Calculations on Mg substituting for Ti in tetragonal SrTiO3 [I4/mcm] (1 in 8) with GAM (remark: doubtful) yield a net spin moment of the cell of 0.303 μB and a largest spin moment on one atom of 0.036 μB.